Simulation summary

ScNiGe [Pnma], reaction: uptake_O2 / the RPA on a reaction (on r2SCAN's orbitals, with some energies from r2SCAN) (remark: with the correction of another form of a product) / RPA energy released on O<sub>2</sub> uptake: 10.56 eV per molecule